According to DFT (r2SCAN), MgNi<sub>2</sub>P<sub>2</sub> in I4/mmm has a resistivity from phonons at 300 K (in the basal plane) of 21.03 μΩ cm, a resistivity from phonons at 300 K (along c) of 11.33 μΩ cm, an electron-phonon coupling constant λ of 0.360 and an electrons' mean free path at 300 K of 7.489 nm.

At the DFT-PBEsol level, TaRh<sub>2</sub>Ga in P4/mmm (lattice fixed to that of VRh<sub>2</sub>Ga) shows a resistivity from phonons at 300 K (in the basal plane) of 8.120 μΩ cm, a resistivity from phonons at 300 K (along c) of 7.145 μΩ cm, an electron-phonon coupling constant λ of 0.354 and an electrons' mean free path at 300 K of 14.68 nm.